TM predicts that Ti3GeO in Pm-3m (remark: doubtful) has an energy of formation of -1.31 eV per atom.
r2SCAN predicts that tetragonal Sc3Cu2Hg in #123 has a bulk modulus of 93 GPa.
PBEsol+U predicts that ErZrCo2 in Fm-3m (+3% biaxial strain in the (110) plane) (remark: doubtful: the cells may be in different spin or electronic states, so their differences needn't come from the stated change) has a density of states within about 0.2 eV of the Fermi level of 0.733 states/eV per atom, a mean Fermi velocity of 3.683 10⁵ m/s, a spin polarisation near the Fermi level of 3.59 % and a largest spin moment on one atom of 2.921 μB.
HSE06 predicts that trigonal Cd2HgSe2Te in #156 has an onset of strong absorption (10 per μm) of 2.232 eV, a reflectance at 589 nm of 25.68 %, a refractive index at 589 nm of 2.999, an extinction coefficient at 589 nm of 0.387, a refractive index at 193 nm of 1.789 and an extinction coefficient at 193 nm of 1.753.
B3PW91 predicts that monoclinic AsS2 in #12 has a calculated band gap of 1.93 eV.
PBEsol gives orthorhombic Fe3PtPdNi7 in #69 (Fmmm site ordering, fraction of unlike pairs = 100%) a net moment of 1.19 μB per atom.
PBEsol predicts that tetragonal Cs2CrClBr5 in #107 (biaxial ε_∥ = -2.4%, (001) plane) has a net moment of 0.24 μB per atom.
r2SCAN+D3(BJ) gives triclinic C14H4Te12 in #2 a volume of 20.9 Å³ per atom.
HSE06 gives corundum-type vanadium trioxide (remark: doubtful: it includes the strain energy of another functional's geometry) an energy of formation of -2.81 eV per atom. Experimentally, V2O3 (R-3c) has a formation enthalpy of -1239 kJ/mol (298 K).
HSE06 predicts that monoclinic mercury(II) tungstate in #15 has a shortest distance from W to another atom of 1.806 Å.
r2SCAN gives tetragonal Cu2AuAl in #123 (lattice parameters set to Pd2AuAl values) an elastic constant C44 of 46.09 GPa.
PET-OMat-S (machine-learned potential) gives rhombohedral CdBe4SSe4 in #160 an energy of formation of -0.72 eV per atom.